Simulation summary

Compound, Space group, System, Functional, Remark, Result, lab value
Zr2TiN3, P-3m1, "neutral Zr vacancy, 24-atom cell", BLYP, -, DOS within ~0.4 eV of EF 0.337 states/eV per atom, -
CdAlGaTe4, I-4, -, DFT (PBEsol), -, calculated band-gap energy 1.31 eV, -
MgFe2O3, I4/mmm, "(001) surface plane, 6.4 Å thick film", DFT (LDA), -, DOS within ~0.2 eV of EF 0.823 states/eV per atom; electron spin polarization in an energy window around EF -91.38 %; largest local magnetic moment (spin contribution) 3.685 Bohr magnetons, -
ZnTlGaO4, R3m, "neutral Tl on the Ga site (TlGa), 28-site supercell, all Δμ = 0 relative to the elemental phases", SevenNet-l3i5 (machine-learned potential), -, E_form 3.53 eV, -
GaAlS3, Cc, -, PET-MAD-S 1.6 (machine-learned potential), -, volume 21.9 A^3/atom, -
beta-triniobium octabromide, -, "nanosheet, 2-layer stack", DFT (PBE), -, electron affinity (EA) 4.34 eV, -
TiPtSeS2Te, -, sheet, DFT (PBEsol), doubtful, DOS within ~0.4 eV of EF 0.245 states/eV per atom, -
NbVC2, R-3m, "neutral Nb vacancy (Vac_Nb), 28-site supercell, all Δμ = 0 relative to the elemental phases", DFT (r2SCAN), doubtful: it includes the strain energy of another functional's geometry, E_form 4.12 eV, -
HfSeTe, P-6m2, "W-on-Hf substitution (WHf) (next to 6 Se), 1-in-8 replacement", DFT (LDA), doubtful: it includes the strain energy of another functional's geometry, ΔE_sub 2.94 eV, -
SnSi5Ge6, Pm, -, DFT (PBEsol), doubtful: it includes the strain energy of another functional's geometry, ΔHf 0.04 eV per atom, -
ordered In0.5Ga0.5P0.5Sb0.5, P3m1, "neutral O interstitial (O_i), 36-site supercell, all Δμ = 0 relative to the elemental phases", DFT (PBEsol), doubtful: it includes the strain energy of another functional's geometry, E_form -2.40 eV, -
NbSiAs, P4/nmm, "(100) surface plane, 7.0 Å thick film", DFT (r2SCAN), doubtful: it includes the strain energy of another functional's geometry, γ_surf 2.00 J/m², -
ordered SrZr0.5Ti0.5O3, I4/m, "(100) surface plane, 11.2 Å thick film", DFT (PBE), -, calculated minimum direct band gap 3.012 eV, -
ordered TiTa0.5Nb0.5Ni2Al4, Fmm2, -, DFT (PBE), -, volume 14.7 A^3/atom, -
HfTeHF, Pmmm, -, revTPSS, doubtful: it includes the strain energy of another functional's geometry, formation energy referenced to the P4/mmm phases of HfTeF2 and HfTeH2 -9.537 meV atom⁻¹, -
MoSiC2, P3m1, "Nb-on-Mo substitution (NbMo) (site 1 of 2), 1-in-8 replacement", DFT (PBEsol), -, unit cell dimension a 3.097 Å; unit-cell parameter c 11.01 Å; mean distance between the dopant and its 4 nearest neighbours 2.094 Å; ΔV_atom/V_atom 0.573 %, -
O3-type NaCrS2, R-3m, -, r2SCAN+rVV10, -, net spin moment 0.75 μ_B/atom, -
ordered Sn0.5Ge0.25Si0.25, P-4m2, "neutral Si on the Ge site (SiGe), 32-site supercell, all Δμ = 0 relative to the elemental phases", DFT (LDA), doubtful: it includes the strain energy of another functional's geometry, E_form 0.25 eV, -
TiGe2 (titanium digermanide), Immm, "(010) surface plane, 3.5 Å thick film", DFT (PBE), doubtful: it includes the strain energy of another functional's geometry, γ_surf 0.96 J/m², -
HfSn2S6, C2/m, "nanosheet, 2-layer stack", PBE+D3(BJ), -, calculated band-gap energy 0.96 eV, -
HfP (hafnium phosphide), Fm-3m, "(001) surface plane, 15.7 Å thick film", DFT (PBE), -, mean nearest-neighbour distance 2.556 Å; distance between the top and bottom atomic planes of the slab 13.42 Å; min. internuclear distance 2.451 Å, -
ordered Sc0.5Al0.5N, P4/mmm, "neutral N vacancy (VN) (next to 4 Al and 2 Sc), 64-atom supercell", DFT (PBEsol), -, calculated widest gap in the density of states around EF 0.324 eV; calculated HOMO-LUMO gap 0.000 eV, -
MgO (magnesium oxide), P4_2/mnm, "(100) surface plane, 13.9 Å thick film", PBEsol+D3(BJ), -, ionization potential 5.55 eV, "MgO (rock-salt, Fm-3m): ionisation energy = 6.7 eV ((100) face)"
LaCu2Ge2, I4/mmm, -, DFT (LDA), -, DOS within ~0.4 eV of EF 0.269 states/eV per atom, -